First-principles data

YSc$_{4}$In$_{3}$N$_{8}$ [Pm], biaxial ε$_{∥}$ = +1%, (001) plane
functional: DFT (PBEsol)
directionally averaged hole effective mass (harmonic mean): 0.631 m₀
strain-induced change in total energy: 2.943 meV per atom
average in-plane normal stress (+ tensile, − compressive): 4.043 GPa

GeSi3O8 [P-4m2]
functional: rev-vdW-DF2
remark: doubtful
directionally averaged hole effective mass (harmonic mean): 1.760 m₀